Simulation summary

Formula	Symmetry	Functional	L* value	a* value	CIELAB b*	C*ab
Zr4AlC3	P6_3/mmc, no. 194	DFT-r2SCAN	74	3	2	3
HfZrMoZn	P4mm, no. 99	DFT-r2SCAN	74	3	-2	3